{"compound": "AgBi3O6", "space_group": "P2/m, #10", "method": "r2SCAN", "effective mass of electrons [m0]": 2.10}
{"compound": "YInSe3", "space_group": "R3c, #161", "method": "LDA", "remark": "doubtful: it includes the strain energy of another functional's geometry", "formation energy per atom [eV atom⁻¹]": -1.12}
{"compound": "Cd2Zn", "space_group": "C2/m", "system": "on the lattice of Au2Zn", "method": "HSE06", "softest optical mode frequency at q = 0 (negative if unstable) [cm^-1]": 103.2}
{"compound": "ZnIn2SnN4", "space_group": "I-4", "method": "HSE06", "theoretical band gap [eV]": 0.80}
{"compound": "MgCd2InPd6Si2", "space_group": "R3m, #160", "method": "HSE03", "remark": "doubtful: the cell and its end members may not have kept one structure", "mixing enthalpy with respect to R3m MgCdPd3Si and R3m CdInPd3Si [meV atom⁻¹]": 0.534}
{"compound": "La2CdO2", "space_group": "I4/mmm", "method": "HSE06", "V/N [Å³ per atom]": 23.0}
{"compound": "In3GaP3As", "space_group": "R3m, #160", "method": "GFN1-xTB (tight binding)", "V/N [Å³ per atom]": 25.6}
{"compound": "In3GaSe3S", "space_group": "Cm, #8", "system": "uniaxial ε_[001] = +1.5%, ε⊥ = 0", "method": "HISS", "theoretical minimum direct band gap [eV]": 1.586}